Simulation summary

With HSE, we obtain for Ti on Si's site next to interstitial N in 4H-SiC in P63mc (4H polytype, charge 0, spin 1/2, on the quasi-cubic site of Si, about Cs symmetry, nucleus: Ti with 1 N at 1.92 Å and 4 C at 2.01 to 2.06 Å, part of the defect, 1.92 Å from the atom with the most spin) (remark: transition-metal guests' couplings missed their lab check) an isotropic ⁴⁷Ti hyperfine coupling a of 3.01 MHz and an axial ⁴⁷Ti hyperfine coupling b (A∥ = a + 2b) of 0.56 MHz.

Calculations on Os on Ti's site in rutile TiO2 in P42/mnm (charge -1, spin 1/2, about C2h symmetry, nucleus: Ti with 6 O at 1.93 to 2.03 Å, 3.58 Å from the atom with the most spin, mean of 4 alike) with r2SCAN on HSE06 geometries (remark: hardly checked against measurements for such a metal; in a test radical the isotropic part was over 25% off the all-electron value) yield an isotropic ⁴⁷Ti hyperfine coupling a of 0.00 MHz and an axial ⁴⁷Ti hyperfine coupling b (A∥ = a + 2b) of 0.31 MHz.

Calculations on Ti_Al in wurtzite AlN (charge -1, spin 1, about C3v symmetry, nucleus: Ti with 4 N at 2.07 to 2.22 Å, part of the defect and with the most spin) with DD-PBE0 on HSE06 geometries (remark: transition-metal guests' couplings missed their lab check; much of the isotropic part may be the PAW potential's error; the orbital term is left out, and may be large) yield an isotropic ⁴⁷Ti hyperfine coupling a of 31.8 MHz.

With PBEsol on HSE06 geometries, we obtain for Mg on Hf's site next to Ti on Hf's site in monoclinic HfO2 in P21/c (charge -1, spin 1/2, about C1 symmetry, nucleus: Ti with 7 O at 1.78 to 2.40 Å, part of the defect, 4.2 Å from the atom with the most spin) (remark: transition-metal guests' couplings missed their lab check; this charge is never the stable one) an isotropic ⁴⁷Ti hyperfine coupling a of 0.01 MHz and an axial ⁴⁷Ti hyperfine coupling b (A∥ = a + 2b) of -0.03 MHz.

With HSE, we obtain for Tc_Ti in tetragonal SrTiO3 (charge +1, spin 1, about C1 symmetry, nucleus: Ti with 6 O at 1.89 to 2.01 Å, 3.91 Å from the atom with the most spin) (remark: hardly checked against measurements for such a metal; some of the distortion may be the host's own) an isotropic ⁴⁷Ti hyperfine coupling a of 1.00 MHz and an axial ⁴⁷Ti hyperfine coupling b (A∥ = a + 2b) of -0.05 MHz.

With DD-PBE0 on HSE06 geometries, we obtain for C on Si's site next to Ti on Si's site in β-Si3N4 in P63/m (charge +1, spin 1/2, about C1 symmetry, nucleus: Ti with 4 N at 1.85 to 1.97 Å, part of the defect, 3.33 Å from the atom with the most spin) (remark: transition-metal guests' couplings missed their lab check) an isotropic ⁴⁷Ti hyperfine coupling a of 0.65 MHz and an axial ⁴⁷Ti hyperfine coupling b (A∥ = a + 2b) of 0.09 MHz.

With r2SCAN on HSE06 geometries, we obtain for Ti_Zr-Y_Zr in monoclinic ZrO2 in #14 (charge 0, spin 1/2, about C1 symmetry, nucleus: Ti with 6 O at 1.85 to 2.14 Å, part of the defect, 2.85 Å from the atom with the most spin) (remark: transition-metal guests' couplings missed their lab check; a lower, rearranged state exists; in a test radical the isotropic part was over 25% off the all-electron value) an isotropic ⁴⁷Ti hyperfine coupling a of 1.57 MHz and an axial ⁴⁷Ti hyperfine coupling b (A∥ = a + 2b) of 0.07 MHz.

Calculations on Ti_Hf-Y_Zr in ordered Hf0.5Zr0.5O2 in #7 (polar orthorhombic phase, Hf and Zr in alternate (001) planes, charge 0, spin 1/2, about C1 symmetry, nucleus: Ti with 7 O at 1.93 to 2.29 Å, part of the defect, 2.03 Å from the atom with the most spin) with HSE (remark: transition-metal guests' couplings missed their lab check; a lower, rearranged state exists; much of the isotropic part may be the PAW potential's error; the orbital term is left out, and may be large) yield an isotropic ⁴⁷Ti hyperfine coupling a of 3.97 MHz.

Calculations on Ti on Mg's site next to a vacancy of O in MgO in Fm-3m (charge 0, spin 1, about C4v symmetry, nucleus: Ti with 5 O at 2.14 to 2.27 Å, part of the defect and with the most spin) with DD-PBE0 on HSE06 geometries (remark: transition-metal guests' couplings missed their lab check; much of the isotropic part may be the PAW potential's error; the orbital term is left out, and may be large) yield an isotropic ⁴⁷Ti hyperfine coupling a of 26.3 MHz.